clean WC(0001) (W-terminated), reaction MoO2Cl2 → MoO2Cl* + Cl* at a full inhibitor layer of (dimethylamino)trimethylsilane (bound by SiMe3(NMe2) → SiC4H12N* + CH3*; 1.1 per nm²), cell footprint 0.88 nm², gas pressure set to 10 Pa by transition-state theory on r²SCAN+rVV10 (remark: not checked against measurements; an upper limit; with estimated vibrations) -> log10 of the reactive sticking coefficient at 400 °C 0.0
clean ruthenium (0001) surface, reaction HfCl4 → HfCl3* + Cl* at a full inhibitor layer of trimethoxy(propyl)silane (bound by Si(nPr)(OMe)3 → SiC6H15O3* + ½ H2; 1.9 per nm²), cell footprint 1.57 nm², gas pressure set to 10 Pa by transition-state theory on r²SCAN+rVV10 (remark: not checked against measurements; from a constrained structure, not a true saddle; the inhibitors move aside, over an unknown barrier; the top may be a constrained point on the way into the layer; with estimated vibrations) -> log10 of the reactive sticking coefficient at 250 °C -1.8
amorphous MoO3 with 4.1 OH per nm² (a model of molybdenum's native oxide), carrying the product of Ru(PhEt)(Et-chd) → Ru(PhEt)* + Et-chd, reaction Ru(PhEt)* + H2 → Ru(H2)* + PhEt, cell footprint 1.46 nm², gas pressure set to 10 Pa by transition-state theory on optB88-vdW//r²SCAN+rVV10 (remark: not checked against measurements; a lower path may exist; from a constrained structure, not a true saddle; its electronic state is in doubt; one patch of a glass that a learned potential made; the precursor's own reaction is doubtful; with estimated vibrations) -> log10 of the reactive sticking coefficient at 250 °C -9.3
bare TiN(100) surface, reaction Ru(tmm)(CO)3 → Ru(tmm)(CO)2* + CO* (Ru(tmm)(CO)3 = tricarbonyl(trimethylenemethane)ruthenium) at a full inhibitor layer of butylsilane (bound by SiH3(nBu) → SiC4H11* + ½ H2; 5.6 per nm²), cell footprint 1.78 nm², gas pressure set to 10 Pa by transition-state theory on r²SCAN+rVV10 (remark: not checked against measurements; from a constrained structure, not a true saddle; with estimated vibrations) -> log10 of the reactive sticking coefficient at 250 °C -57.1
clean cobalt (0001) surface, reaction [C3H9O3Si]* + MoCl5 → Cl* + [C3H9O3Si]MoCl4* at a full inhibitor layer of trimethoxy(propyl)silane (bound by Si(nPr)(OMe)3 → SiC6H15O3* + ½ H2; 1.4 per nm²), less one molecule per cell,, cell footprint 1.47 nm², gas pressure set to 10 Pa by transition-state theory on r²SCAN+rVV10 (remark: not checked against measurements; a higher saddle may lie on the way; an upper limit; with estimated vibrations) -> log10 of the reactive sticking coefficient at 400 °C 0.0
hydroxylated hexagonal La2O3(0001), with 10.0 OH per nm², reaction [C4H9S]* + MoCl5 → Cl* + [C4H9S]MoCl4 at a full inhibitor layer of butanethiol (bound by BuSH + OH* → C4H9S* + H2O; 5.8 per nm²), 1.20 nm² cell, gas at 10 Pa by transition-state theory on HSE06-D3(BJ)//r²SCAN+rVV10 (remark: not checked against measurements; a higher saddle may lie on the way; an unconfirmed saddle; the slab has a lower form; the surface has many forms, and lower ones may exist; with estimated vibrations) -> log10 of the reactive sticking coefficient at 400 °C -20.4
amorphous SiO2 surface bearing 4.1 OH groups per nm², reaction O-H* + Ru(acac)3 → O-Ru(acac)2* + Hacac (Ru(acac)3 = tris(acetylacetonato)ruthenium) at a full inhibitor layer of acetic acid (bound by AcOH + OH* → C2H3O2* + H2O; 3.4 per nm²), less one molecule per cell,, cell footprint 1.45 nm², gas pressure set to 10 Pa by transition-state theory on r²SCAN+rVV10 (remark: not checked against measurements; from a constrained structure, not a true saddle; one patch of a glass that a learned potential made; the slab has a lower form; the top may be a constrained point on the way into the layer; with estimated vibrations) -> log10 of the reactive sticking coefficient at 250 °C -14.1
amorphous Al2O3 with 7.2 OH per nm², reaction O-H* + Si(nPr)Cl3 → O-Si(nPr)Cl2* + HCl (Si(nPr)Cl3 = trichloro(propyl)silane), 1.11 nm² cell, gas at 10 Pa by transition-state theory on ωB97M-V//r²SCAN+rVV10 (remark: r2SCAN+rVV10 missed its lab check on sticking probabilities; a lower path may exist; an adduct forms first, over the path's highest saddle; one patch of a glass that a learned potential made; other bonds change too; the slab has a lower form) -> log10 of the reactive sticking coefficient at 250 °C -1.0
amorphous Si3N4, surface groups: 4.3 NH2/nm² + 4.3 NH/nm², reaction N-H* + SiHCl3 → N-SiHCl2* + HCl, cell footprint 1.16 nm², gas pressure set to 10 Pa by transition-state theory on HSE06-D3(BJ)//r²SCAN+rVV10 (remark: r2SCAN+rVV10 missed its lab check on sticking probabilities; a lower path may exist; an adduct forms first, over the path's highest saddle; its edge-sharing tetrahedra may be unusually reactive; one patch of a glass that a learned potential made; the slab has a lower form) -> log10 of the reactive sticking coefficient at 250 °C -2.0
disordered RuO2 layer on Ru(0001), with 3.8 OH per nm² (a model of ruthenium's native oxide), reaction C2H3O2* + H2 → AcOH + H* at a full inhibitor layer of acetic acid (bound by AcOH + OH* → C2H3O2* + H2O; 3.8 per nm²), 1.57 nm² cell, gas at 10 Pa by transition-state theory on r²SCAN+rVV10 (remark: this method missed its lab check on layers' densities and losses; one patch of a glass that a learned potential made) -> log10 of the reactive sticking coefficient at 250 °C -9.8
Si(110) at 1 ML H coverage (one H on every top-layer Si), reaction Si-H* + Hf(NEtMe)4 → Si-Hf(NEtMe)3* + HNEtMe (Hf(NEtMe)4 = tetrakis(ethylmethylamido)hafnium), cell footprint 1.25 nm², gas pressure set to 10 Pa by transition-state theory on r²SCAN+rVV10 (remark: this method missed its lab check on sticking probabilities; a higher saddle may lie on the way) -> log10 of the reactive sticking coefficient at 250 °C -7.6
clean molybdenum (110) surface, reaction MoO2Cl2 → MoO2Cl* + Cl* at a full inhibitor layer of benzenethiol (bound by PhSH → C6H5S* + ½ H2; 2.0 per nm²), less one molecule per cell,, cell footprint 1.54 nm², gas pressure set to 10 Pa by transition-state theory on r²SCAN+rVV10 (remark: not checked against measurements; an upper limit; with estimated vibrations) -> log10 of the reactive sticking coefficient at 400 °C 0.0
hydroxylated rutile SnO2(110) (4.7 terminal and 4.7 bridging OH per nm²), reaction O-H* + Ru(EtCp)2 → O-Ru(EtCp)* + EtCpH (Ru(EtCp)2 = bis(ethylcyclopentadienyl)ruthenium), cell footprint 1.29 nm², gas pressure set to 10 Pa by transition-state theory on rev-vdW-DF2//r²SCAN+rVV10 (remark: this method missed its lab check on sticking probabilities; sensitive to the slab's thickness) -> log10 of the reactive sticking coefficient at 250 °C -15.6
hydroxylated monoclinic ZrO2(-111), with 4.5 bridging OH per nm², carrying the product of O-H* + Mo(NMe2)4 → O-Mo(NMe2)3* + HNMe2, reaction Mo(NMe2)3* + H2 → MoH(NMe2)2* + HNMe2 (with further changes of bonds), cell footprint 1.33 nm², gas pressure set to 10 Pa by transition-state theory on optB88-vdW//r²SCAN+rVV10 (remark: not checked against measurements; a barrierless path may exist; the precursor's own reaction is doubtful) -> log10 of the reactive sticking coefficient at 250 °C -11.9
clean tungsten (110) surface, reaction Mo(CO)6 → Mo(CO)5* + CO* at a full inhibitor layer of (dimethylamino)dimethyl(octyl)silane (bound by SiMe2(nOct)(NMe2) → SiC11H26N* + CH3*; 1.3 per nm²), less one molecule per cell,, cell footprint 1.48 nm², gas pressure set to 10 Pa by transition-state theory on r²SCAN+rVV10 (remark: not checked against measurements; an upper limit; with estimated vibrations) -> log10 of the reactive sticking coefficient at 250 °C 0.0
amorphous HfO2 with 6.7 OH per nm², reaction [C6H6N]* + Hf(OiPr)4 → OiPr* + [C6H6N]Hf(OiPr)3 (Hf(OiPr)4 = tetraisopropoxohafnium) at a full inhibitor layer of aniline (bound by aniline + OH* → C6H6N* + H2O; 4.2 per nm²), less one molecule per cell,, 1.19 nm² cell, gas at 10 Pa by transition-state theory on optB88-vdW//r²SCAN+rVV10 (remark: not checked against measurements; from a constrained structure, not a true saddle; one patch of a glass that a learned potential made; with estimated vibrations) -> log10 of the reactive sticking coefficient at 250 °C -4.1